Simulation summary

formation of SnCl(OH) and Sn(OH)$_{2}$ from HCl and Sn(OH)(OSnOH) in aqueous solution, undissociated solutes at 1 mol L⁻¹ in pure water, no explicit solvent molecules
functional: DLPNO-CCSD(T)/CBS//B3LYP-D4 plus ωB97M-V/SMD solvation
remark: checked against only a few measurements
ΔG of reaction (25 °C): -72.2 kJ mol⁻¹

transformation of Si(OH)$_{3}$(Ge(GeH$_{3}$)$_{3}$) into Si(OH)$_{4}$ and GeH(GeH$_{3}$)$_{3}$ by reaction with H$_{2}$O under aqueous conditions, undissociated solutes at 1 mol L⁻¹ in pure water, no explicit solvent molecules
functional: r2SCAN-D4/SMD//B3LYP-D4
remark: checked against only a few measurements
ΔG of reaction (25 °C): -98.6 kJ mol⁻¹